Calculated properties

| compound | symmetry | functional | remark | ω_max(Γ) [cm-1] |
|---|---|---|---|---|
| LuMoN3 | No. 33 | r2SCAN+rVV10 | without LO-TO splitting | 928 |
| K2Nb2Si3O12 | No. 15 | r²SCAN | without LO-TO splitting | 1112 |